DFT results

Formula	Case	Method	Remark	Result
monolayer MoS2, after adsorbing 8.6 H per nm²	1.40 nm² cell	r2SCAN+rVV10	a rebuilt layer, which a real surface needn't reach	mean Bader charge before modification of surface Mo bonded to 2 H of the added atoms 1.33 e; mean Bader charge of surface Mo bonded to 2 added H, after modification 1.29 e; mean Mo–S back-bond length before modification, for back bonds that stay intact, surface Mo bonded to 2 of the added H 2.403 Å; ⟨d(Mo–S)⟩ of the intact back bonds after modification for surface Mo bonded to 2 of the added H atoms 2.453 Å
S adsorbed on clean RuAl(110), coverage 12.0 nm⁻²	1.00 nm² cell	r2SCAN+rVV10	a rebuilt layer, which a real surface needn't reach; r2SCAN+rVV10's magnetism here may be an artefact	mean Bader charge before modification of surface Al bonded to 1 S of the added atoms 1.72 e; mean Bader charge of surface Al bonded to 1 added S, after modification 2.16 e; mean Al–Ru back-bond length before modification, for back bonds that stay intact, surface Al bonded to 1 of the added S 2.574 Å; ⟨d(Al–Ru)⟩ of the intact back bonds after modification for surface Al bonded to 1 of the added S atoms 2.581 Å
O-precovered Ru(0001) (θ_O = 0.25 ML, hcp hollows, 2×2) with Cl adsorbed at 7.9 atoms/nm²	1.01 nm² cell	r2SCAN+rVV10	-	mean Bader charge before modification of surface Ru bonded to 1 Cl of the added atoms 0.18 e; mean Bader charge of surface Ru bonded to 1 added Cl, after modification 0.38 e; mean back-bond length before the modification step for surface ruthenium that takes up 1 added Cl (only bonds to oxygen and ruthenium that remain intact) 2.615 Å; average intact back-bond distance to O and Ru on the modified surface, for surface Ru coordinated by 1 added Cl 2.610 Å
hydroxylated rutile SnO2(110), with 4.7 terminal OH and 4.7 bridging OH per nm², after adsorbing 6.2 HCl per nm²	1.29 nm² cell	r2SCAN+rVV10	sensitive to the slab's thickness	mean Bader charge before modification of surface O bonded to 1 H of the added atoms -1.24 e; mean Bader charge of surface O bonded to 1 added H, after modification -1.25 e
otherwise bare amorphous Al2O3 slab carrying 5.4 adsorbed HCl per nm²	1.11 nm² cell	r2SCAN+rVV10	a rebuilt layer, which a real surface needn't reach; one patch of a glass that a learned potential made	mean Bader charge before the modification, lifted surface Al bonded to 2 Cl of the added atoms 2.57 e; Bader charge after modification (mean), lifted surface Al bonded to 2 added Cl 2.53 e; mean bond length before surface treatment for the retained back bonds to oxygen of a lifted surface aluminum atom binding 2 added Cl 1.719 Å; final mean length of the Al–O back bonds that survive modification, for surface Al lifted and bonded to 2 added Cl 1.829 Å
rearranged model of OH-containing a-InGaZnO4 with HCl adsorbed at an areal density of 6.9 nm⁻²	1.16 nm² cell	r2SCAN+rVV10	a rebuilt layer, which a real surface needn't reach; one patch of a glass that a learned potential made	mean Bader charge before the modification, lifted surface Zn bonded to 2 Cl of the added atoms 1.34 e; Bader charge after modification (mean), lifted surface Zn bonded to 2 added Cl 1.29 e; mean bond length before surface treatment for the retained back bonds to oxygen of a lifted surface zinc atom binding 2 added Cl 1.937 Å; final mean length of the Zn–O back bonds that survive modification, for surface Zn lifted and bonded to 2 added Cl 1.909 Å
Al(110) + 8.9 H/nm² (adsorbed on the bare surface)	0.90 nm² cell	r2SCAN+rVV10	a rebuilt layer, which a real surface needn't reach	mean Bader charge before modification of surface Al bonded to 1 H of the added atoms -0.01 e; mean Bader charge of surface Al bonded to 1 added H, after modification 0.50 e; average initial length of the Al–Al back bonds left unbroken by the modification, for surface Al atoms that bond to 1 added H 2.803 Å; average length of the unbroken Al–Al back bonds after surface modification, for surface Al atoms with 1 added H attached 2.838 Å
F adsorbed on clean TiN(100), coverage 16.8 nm⁻²	0.71 nm² cell	r2SCAN+rVV10	a rebuilt layer, which a real surface needn't reach; the slab may be too thin	mean Bader charge before modification of surface Ti bonded to 1 F of the added atoms 1.83 e; mean Bader charge of surface Ti bonded to 1 added F, after modification 2.01 e; mean Ti–N back-bond length before modification, for back bonds that stay intact, surface Ti bonded to 1 of the added F 2.102 Å; ⟨d(Ti–N)⟩ of the intact back bonds after modification for surface Ti bonded to 1 of the added F atoms 2.112 Å